Calculated properties

Within DFT-r2SCAN, orthorhombic CaO3 (space group Aea2) is found to have a lattice thermal conductivity along the a axis at 300 K from the Boltzmann transport equation with r2SCAN of 3.09 W m-1 K-1, a component of the lattice thermal conductivity tensor along b at 300 K (DFT-r2SCAN, BTE) of 3.15 W m-1 K-1, a κL along c at 300 K (r2SCAN-BTE) of 2.76 W m-1 K-1, a cutoff MFP giving half of the total lattice thermal conductivity at 300 K by the BTE with the r2SCAN meta-GGA of 7.5 nm, a direction-averaged phonon thermal conductivity of the isotopically pure crystal at 300 K from the Boltzmann transport equation with r2SCAN of 3.01 W m-1 K-1 and a four-phonon scattering fraction for heat-carrying modes at 300 K from the Boltzmann transport equation with r2SCAN of 37.6 %.
Within DFT-r2SCAN, tetragonal MgAs4 (space group P4_12_12) is found to have a lattice thermal conductivity along the a axis at 300 K from the Boltzmann transport equation with r2SCAN of 3.26 W m-1 K-1, a component of the lattice thermal conductivity tensor along b at 300 K (DFT-r2SCAN, BTE) of 3.26 W m-1 K-1, a κL along c at 300 K (r2SCAN-BTE) of 2.45 W m-1 K-1, a cutoff MFP giving half of the total lattice thermal conductivity at 300 K by the BTE with the r2SCAN meta-GGA of 43.3 nm, a direction-averaged phonon thermal conductivity of the isotopically pure crystal at 300 K from the Boltzmann transport equation with r2SCAN of 3.01 W m-1 K-1 and a four-phonon scattering fraction for heat-carrying modes at 300 K from the Boltzmann transport equation with r2SCAN of 6.7 %.